DFT results

La4Zn2O(001) surface in #139, slab thickness = 7.3 Å by PBEsol -> workfunction 2.40 eV
HfAuCuIn(110) surface in #216, slab thickness = 6.9 Å by mTASK -> workfunction 4.04 eV
MoPt2Ag(110) surface in #123, slab thickness = 7.9 Å by PBEsol -> workfunction 4.92 eV
Ti3TaNb, (110) film, about 10 Å thick (on the ordered crystal's own axes), with Hf for the outermost Nb by BEEF-vdW -> workfunction 3.66 eV
SrAuCuGe2(100) surface in #119, slab thickness = 6.5 Å by r2SCAN+SOC -> workfunction 3.90 eV
V2FePt3 in Cmmm, (010) surface, 17.0 Å film by PBEsol (remark: not the ground state; doubtful) -> workfunction 4.93 eV
RhAuIn4(101) surface in #123, slab thickness = 11.1 Å by r2SCAN -> workfunction 4.09 eV
MoSi2-type OsAl2(001) surface, slab thickness = 12.4 Å by HSE06 (remark: doubtful) -> workfunction 2.84 eV
CaAu2Si2, film with its surfaces parallel to the (100) planes, slab thickness of about 11 Å by PBEsol+D3 -> workfunction 4.32 eV
La2AsSb in P4/mmm, (110) surface, 15.7 Å film by r2SCAN+D3(BJ)-ATM -> workfunction 3.93 eV
CeRu4Sn6 in I-42m, (001) surface, 9.7 Å film by HSE06 (remark: doubtful) -> workfunction 4.66 eV
Sr2P(001) surface in #227, slab thickness = 6.2 Å by r2SCAN -> workfunction 2.71 eV
Sc6ZnAl5(010) surface in #65, slab thickness = 21.2 Å by LDA -> workfunction 4.01 eV
Cu2ZnAl2(100) surface in #59, slab thickness = 8.1 Å by PBEsol -> workfunction 4.62 eV
Ta3MoAs3P(010) surface in #8, slab thickness = 6.7 Å by HSE06 -> workfunction 4.87 eV
CaAs2 in Pnma, (001) surface, 20.7 Å film by mBEEF (remark: doubtful) -> workfunction 3.64 eV